Calculated properties

compound	symmetry	system	functional	remark	result
non-crystalline Hf2Si2O5N2	-	reaction Hf-N + H2 → Hf-H + H-N of one molecule with one Hf-N bond, at one 2.22 Å bond picked as typical, with the attacked Hf bonded to 3 O and 4 N, and the leaving N to 4 Hf at angles of 94°, 112° and 113° to the bond, at the transition state	r2SCAN+rVV10	a learned potential made the glass; other bonds change too; the attacked bond doesn't fully break	imag. freq. (rest of host fixed) 73 cm-1; leaving-group distance d(Hf–N_lg) at the attacked Hf 2.33 angstrom; interatomic distance from the attacked Hf center to the attacking H of the reacting molecule 2.24 angstrom; attacking hydrogen–transferred hydrogen separation 1.90 angstrom; distance between the leaving N and the transferred H 1.04 angstrom
a 5-atom Pd cluster on α-cristobalite SiO2(101) with 4.9 F per nm²	-	lowest form found, unreacted with the surface	r2SCAN+rVV10	this method missed its lab check; this method wrongly makes the bulk metal magnetic	energy per atom relative to the bulk metal 2.21 eV
layer of (100)-oriented o-Hf0.5Zr0.5O2 with an amorphous SiO2 underlayer	-	O atom (bonded to 1 H at 0.98 Å, 1 Si at 1.82 Å and 1 Hf at 2.20 Å; bonded to the added H; 0.6 Å into the amorphous SiO2 from the interface) at an O vacancy with added H (charge +3; 1.4 Å into the amorphous SiO2 from the interface) in a stack	PBEsol ΔSCF on HSE06 geometries	atoms' shifts narrowly missed their lab check; one small model of the interface; the alloy is an ordered stand-in; includes a wider rearrangement of the stack; atoms move off their sites; the passivant doesn't stay bonded at the defect	E_B(O 1s, with defect) − E_B(O 1s, same atom without defect) 1.96 eV; initial-state component of the O 1s CLS vs. the same atom in the defect-free cell 1.55 eV; O 1s chemical shift due to final-state effects, relative to the same atom in the defect-free system 0.41 eV
Al–O bond cleavage in the aluminum silicate cluster model Al(OH)2(H2O)–OSi(OH)3 by aqueous H2O2 with the reagent's O–O bond left intact	-	3 further explicit waters, etchant at 1 mol/L, a path on which the metal first binds the new group	r2SCAN-D4/SMD//B3LYP-D4	this method missed its lab check; includes the metal's uptake of water; the metal may hold too few waters; forms with a further bridge, which can be much lower, were left out	ΔG(separated reactants → H-transfer TS3) at 25 °C 15.6 kJ/mol
S-covered Ge(100) at 6.3 S atoms/nm², starting from the clean p(2×2) buckled-dimer surface	-	1.28 nm² cell	r2SCAN+rVV10	a rebuilt layer, which a real surface needn't reach; from a provisional projection	mean S-Ge ICOHP for added sulfur bonded to 2 Ge -5.80 eV; average covalent bond order ICOBI between S and Ge for newly added S bonded to 2 Ge 0.94
hafnium dioxide	Pca21, no. 29	Sc substituting for Hf complexed with F substituting for O (ScHf–FO), charge -1, spin 1/2, on the O site with 3 Hf at a mean 2.10 Å, about C1 symmetry, nucleus: Sc with 6 O at 2.11 to 2.36 Å and 1 F at 2.14 Å, part of the defect, 3.89 Å from the atom with the most spin	r2SCAN on HSE06 geometries	transition-metal guests' couplings missed their lab check; this charge is never the stable one; the electron may be partly the host's own	isotropic component of the ⁴⁵Sc hyperfine interaction -2.69 MHz; ⁴⁵Sc dipolar hyperfine coupling constant T (A_∥ = a_iso + 2T) -0.73 MHz
the reaction CH3CH2OH* → CH3CH2O* + H* on Rh(111) precovered with 2.5 Me-amd per nm²	-	1.57 nm² cell, Me-amd: N,N'-dimethylacetamidinate	RPBE//rev-vdW-DF2	it binds differently on the clean surface; the clean surface's cell may differ in width	TS energy shift, covered minus clean surface, gas-referenced 0.36 eV
CH3CH2OH* → CH2CH2OH* + H* on Cp-precovered Ir(111) (1.9 Cp/nm²)	-	1.61 nm² cell	r2SCAN+rVV10//rev-vdW-DF2	the same calculation in rev-vdW-DF2 missed its lab check on clean surfaces' barriers; the layer has a lower arrangement that the search missed	activation energy from the adsorbed reactant 0.75 eV; reverse E_a relative to isolated adsorbed products 1.03 eV